Task: estimate the HSE06 on r2SCAN+rVV10 geometries result for the antipolar o-phase of Hf0.5Zr0.5O2 with space group P 2_1/b 2_1/c 2_1/a (Pbca) (clamped to the polar phase's (001) plane at -3% biaxial strain, in its own lowest orientation, one quasi-random Hf16Zr16O64 cell) (remark: not checked against measurements).
Answer: computed band gap 5.7 eV

Q: What does HSE06 on r2SCAN+rVV10 geometries give for Ca-doped polar orthorhombic ZrO2 (Pca2₁) with Ca on 3.12% of cation sites and charge-compensating vacancies on 1.56% of O sites (clamped to the polar phase's (001) plane at -1% biaxial strain, in its own lowest orientation, one quasi-random Zr31CaO63 cell) (remark: not checked against measurements)?
A: The computed band gap (counting any defect levels) is 5.0 eV.

Q: What does DD-PBE0 on r2SCAN+rVV10 geometries give for Ruddlesden-Popper Sr3Ti2O7 with 4 Ca for Sr in 2 formula units (lowest arrangement found, stress-free, space group Cmc21) (remark: not checked against measurements)?
A: The computed band gap is 3.8 eV.

Q: What does HSE06 hybrid DFT give for vacancy-compensated Sc-doped Hf0.5Zr0.5O2 (monoclinic, P21/c) with 6.25% Sc on cation sites and 1.56% vacancies on O sites (stress-free, one quasi-random Hf15Zr15Sc2O63 cell) (remark: not checked against measurements)?
A: The computed band gap (counting any defect levels) is 5.1 eV.

Task: estimate the HSE06 on r2SCAN+rVV10 geometries result for wurtzite GaN with B on 4.17% of the cation sites ((0001) film at 0% biaxial strain, one quasi-random Ga46B2N48 cell, uniform polarization reversal through the layered hexagonal structure).
Answer: computed band gap (at the transition state) 3.5 eV

Task: estimate the HSE06 on r2SCAN+rVV10 geometries result for w-GaN:Y with Y at 33.3% of cation sites ((0001) film at +2% biaxial strain, one quasi-random Ga32Y16N48 cell, lowest unconstrained path found for polarization reversal in 48 formula units).
Answer: computed band gap (at the transition state) 2.5 eV

Q: What does HSE06 on r2SCAN+rVV10 geometries give for Zn-doped polar orthorhombic ZrO2 (Pca2₁) with Zn on 3.12% of cation sites and charge-compensating vacancies on 1.56% of O sites (stress-free, one quasi-random Zr31ZnO63 cell, lowest unconstrained path found for polarization reversal in 32 formula units)?
A: The computed band gap (at the transition state) is 5.4 eV.

Q: What does HSE06 on r2SCAN+rVV10 geometries give for antipolar orthorhombic (Pbca) HfO2 with Al on 12.5% of the cation sites and compensating vacancies on 3.12% of the O sites, with the dopants filling adjacent cation planes in turn, normal to the polar phase's b axis (stress-free, Hf28Al4O62 cell) (remark: not checked against measurements)?
A: The computed band gap (counting any defect levels) is 5.6 eV.

Task: estimate the DFT-LDA result for h-BN-like AlN with 25% Sc substitution on the cation sublattice, layers constrained to be planar (clamped to the wurtzite phase's (0001) plane at -3% biaxial strain, one quasi-random Al36Sc12N48 cell) (remark: the same calculation in HSE06 missed its lab check).
Answer: computed band gap (counting any defect levels) 1.6 eV

Q: What does HSE06 on r2SCAN+rVV10 geometries give for Ba-doped polar orthorhombic HfO2 (Pca2₁) with Ba on 3.12% of cation sites and charge-compensating vacancies on 1.56% of O sites (clamped to the polar phase's (001) plane at -3% biaxial strain, in its own lowest orientation, one quasi-random Hf31BaO63 cell) (remark: not checked against measurements)?
A: The computed band gap (counting any defect levels) is 5.7 eV.

Task: estimate the HSE06 on r2SCAN+rVV10 geometries result for Y+Ta co-substituted ZrO2 with the tetragonal P42/nmc structure (cation-site fractions: 3.12% Y, 3.12% Ta) (stress-free, one quasi-random Zr30YTaO64 cell) (remark: not checked against measurements).
Answer: computed band gap (counting any defect levels) 5.6 eV

Task: estimate the HSE06 on r2SCAN+rVV10 geometries result for polar orthorhombic (Pca21) ZrO2 with Sr on 3.12% of the cation sites and compensating vacancies on 1.56% of the O sites ((111) film at -2% biaxial strain, one quasi-random Zr31SrO63 cell, uniform polarization reversal through the tetragonal structure).
Answer: computed band gap (at the transition state) 5.1 eV

Task: estimate the HSE06 on r2SCAN+rVV10 geometries result for the polar Pca2₁ phase of HfO2 with 3.12 cat.% La and 3.12 cat.% Nb (stress-free, one quasi-random Hf30LaNbO64 cell, uniform polarization reversal through the tetragonal structure).
Answer: computed band gap (at the transition state) 4.9 eV

Task: estimate the HSE06 on r2SCAN+rVV10 geometries result for tetragonal (P42/nmc) HfO2 with Co on 9.38% of the cation sites and compensating vacancies on 4.69% of the O sites (stress-free, one quasi-random Hf29Co3O61 cell) (remark: not checked against measurements; the tetragonal cell is distorted, and is tetragonal only on average).
Answer: computed band gap (counting any defect levels) 4.3 eV

Q: What does DD-PBE0 on r2SCAN+rVV10 geometries give for rock-salt MgO with 2 Be for Mg in 16 formula units (one quasi-random cell, (111) film clamped to the lattice of NbN, space group P1) (remark: not checked against measurements)?
A: The computed band gap is 6.7 eV.

Task: estimate the DFT-LDA result for Ca-Si co-doped wurtzite GaN with 12.5% Ca and 12.5% Si on the cation sites (stress-free, one quasi-random Ga36Ca6Si6N48 cell) (remark: the same calculation in HSE06 missed its lab check).
Answer: computed band gap (counting any defect levels) 1.5 eV

Q: What does HSE06 on r2SCAN+rVV10 geometries give for polar orthorhombic HfO2 (space group 29) with a cation-site Ce fraction of 6.25% ((111) film at 0% biaxial strain, one quasi-random Hf30Ce2O64 cell, uniform polarization reversal with the polar and spacer layers swapping roles) (remark: another path to the same state is lower)?
A: The computed band gap (at the transition state) is 4.2 eV.

Q: What does HSE06 on r2SCAN+rVV10 geometries give for polar orthorhombic (Pca21) HfO2 with V on 6.25% of the cation sites and N on 3.12% of the anion sites (stress-free, one quasi-random Hf30V2O62N2 cell, uniform polarization reversal with the polar and spacer layers swapping roles)?
A: The computed band gap (at the transition state) is 4.0 eV.

Q: What does HSE06 on r2SCAN+rVV10 geometries give for a cell of 16 MgO formula units in the NaCl structure with 4 Be substituting for Mg (one quasi-random cell, (111) film at 0% biaxial strain, space group P1) (remark: not checked against measurements; for one orientation of the dopants)?
A: The computed band gap is 6.5 eV.

Task: estimate the HSE06 on r2SCAN+rVV10 geometries result for cubic zinc-blende AlN with 25% of the cations substituted by Zn and 12.5% by Ta (stress-free, one quasi-random Al30Zn12Ta6N48 cell) (remark: this method missed its lab check).
Answer: computed band gap (counting any defect levels) 2.0 eV

Task: estimate the HSE06 on r2SCAN+rVV10 geometries result for Co-doped polar orthorhombic HfO2 (Pca2₁) with Co on 6.25% of cation sites and charge-compensating vacancies on 3.12% of O sites (stress-free, one quasi-random Hf30Co2O62 cell, uniform polarization reversal through the tetragonal structure).
Answer: computed band gap (at the transition state) 4.7 eV

Q: What does HSE06 on r2SCAN+rVV10 geometries give for antiparallel bilayer ZrSe2 with AbC AcB stacking (at +4% biaxial strain, sites lettered from the bottom, anions in capitals) (remark: not checked against measurements)?
A: The computed band gap is 1.6 eV.

Q: What does HSE06 on r2SCAN+rVV10 geometries give for w-Ga0.75Sc0.25N with mutually compensating cation and nitrogen vacancies (2.08% and 2.08% of the respective sublattices) (stress-free, one quasi-random Ga35Sc12N47 cell) (remark: this method missed its lab check)?
A: The computed band gap (counting any defect levels) is 2.1 eV.

Task: estimate the HSE06 on r2SCAN+rVV10 geometries result for polar orthorhombic (Pca21) HfO2 with Y on 6.25% of the cation sites and compensating vacancies on 1.56% of the O sites (stress-free, one quasi-random Hf30Y2O63 cell, uniform polarization reversal with oxygen crossing the cation planes, through Pbcm).
Answer: computed band gap (at the transition state) 4.8 eV